crystal & space group & system & method & remark & result & experiment \\
\hline
CdKSb & #129 & (100) surface plane, 11.9 Å film & RPBE & - & E$_{vac}$ − E$_{VBM}$ 3.02 eV & - \\
NbTaLiKO$_6$ & #146 & - & SevenNet-0 (machine-learned potential) & doubtful: the cell and its end members may not have kept one structure & ΔE$_{mix}$ vs. R3 KLiTa$_2$O$_6$ and R3 KLiNb$_2$O$_6$ 1.096 meV/atom & - \\
Mo (molybdenum) & - & (111) surface plane, 3.6 Å film & BLYP & - & E$_{vac}$ − E$_F$ 3.33 eV & work function 4.37 eV (single crystal, (111) face, recommended from several methods) \\
NbSiC$_2$ & #156 & N dopant on a C site (site 1 of 6), 5.56% N & revPBE & - & density of states within about 0.4 eV of the Fermi energy 0.374 states/eV per atom & - \\
MoTeSe & #12 & freestanding sheet, 1 layer & DFT-LDA & - & E$_{vac}$ − E$_{VBM}$ 5.15 eV & - \\
AlTiSc$_6$N$_8$ & #225 & - & WC & doubtful: it includes the strain energy of another functional's geometry & ΔE$_{mix}$ vs. Pm$\bar{3}$m Sc$_3$AlN$_4$ and Pm$\bar{3}$m Sc$_3$TiN$_4$ 11.33 meV/atom & - \\
Au$_2$LiNaGe$_2$ & #44 & neutral Li-on-Na antisite, 24-atom cell & GGA-PBEsol & - & density of states within about 0.4 eV of the Fermi energy 0.266 states/eV per atom & - \\
AuPd & #166 & (11$\bar{2}$0) surface plane, 9.9 Å film & GGA-PBE & - & E$_{vac}$ − E$_F$ 5.03 eV & - \\
RuTiGe & - & (001) slab, about 12 Å thick (on the ordered crystal's own axes), with Ta for the outermost Ti & DFT-LDA & - & density of states within about 0.2 eV of the Fermi energy 0.604 states/eV per atom & - \\
Cd$_2$Mg$_2$S$_3$Se & #65 & I dopant on a Se site, under -1% of biaxial strain in the (010) plane ({001} on the underlying tetragonal axes), 1 in 4 & GGA-PBE & - & unit-cell edge length a 7.623 Å; b-axis length 11.17 Å; cell length c 3.810 Å; mean distance between the dopant and its 6 nearest neighbours 2.949 Å; ΔV$_{atom}$/V$_{atom}$ 1.640 % & - \\
MnCaSi & #129 & (100) surface plane, 5.8 Å film & GGA-PBE & - & net spin moment 0.70 μB per atom & - \\
SnO$_2$ (tin(IV) oxide) & #152 & (10$\bar{1}$0) surface plane, 10.6 Å film & GGA-PBEsol & - & avg. NN distance r$_{NN}$ 1.977 Å; film thickness t from the outermost nuclear positions 8.581 Å; minimum interatomic distance 1.927 Å & - \\
K4ZnP2 & No. 166 & (11-20) surface plane, 8.5 Å film & GGA-PBE & - & computed E$_{gap}$ 0.27 eV & - \\
Al$_2$PCl$_2$Br & #10 & Ti dopant on an Al site (next to 2 Br, 1 Cl and 1 P), 1 in 8 & PBE+D3(BJ) & - & total spin magnetic moment of the cell 1 μB; largest on-site spin moment 0.693 μB & - \\
C1b MnNiSb & - & - & r²SCAN & - & density of states within about 0.4 eV of the Fermi energy 0.275 states/eV per atom; electron spin polarization in an energy window around E$_F$ 65.32 %; largest on-site spin moment 3.896 μB & ordered moment 3.85 μB (half-Heusler, for Mn, spin moment only, XMCD sum rules) \\
Hg$_3$PbCd$_2$S$_3$Se$_3$ & #157 & - & GGA-PBEsol & - & computed E$_{gap}$ 0.30 eV & - \\
Mo$_3$Se$_4$ & #166 & freestanding sheet, 1 layer & optB88-vdW & - & E$_{vac}$ − E$_F$ 5.03 eV & - \\
wurtzite CdS & P63mc & neutral S vacancy, 36-atom cell & GGA-PBEsol & - & mean radial shift ⟨Δr⟩ of the defect's first neighbours (negative if inward) -0.284 Å; maximum atomic displacement in the host lattice 0.631 Å & - \\
Sb$_2$Se$_3$ (diantimony triselenide) & #62 & freestanding sheet, 1 layer & PBEsol+D3(BJ) & - & computed E$_{gap}$ 0.83 eV & bulk Sb2Se3 (orthorhombic, Pnma): band gap 1.2 eV \\
Ca$_2$N (calcium subnitride) & #166 & - & DFT-LDA & doubtful: it includes the strain energy of another functional's geometry & formation energy -0.99 eV per atom & - \\
WMoN2 & P63/mmc & neutral Mo vacancy, 32-atom cell & GGA-PBEsol & - & mean radial shift ⟨Δr⟩ of the defect's first neighbours (negative if inward) 0.001 Å; maximum atomic displacement in the host lattice 0.090 Å & - \\
Tl$_6$SiGeF$_{14}$ & #65 & - & GGA-PBEsol & - & average volume per atom 16.6 Å³ per atom & - \\
ReSr$_2$LiO$_6$ & #87 & - & SevenNet-l3i5 (machine-learned potential) & - & average volume per atom 12.7 Å³ per atom & - \\
TaTiCN & P4/mmm & Hf substituting for Ti, 1 in 8 & GGA-PBEsol & - & density of states within about 0.4 eV of the Fermi energy 0.346 states/eV per atom & - \\